## NaLaHg₂Ti₄O₁₂ in Imm2
r2SCANh results
V/N: 11.4 Å^3/atom

## silicon(II) sulfide (SiS) in Cmc2₁
HSE06 results
calculated minimum direct band gap: 0.97 eV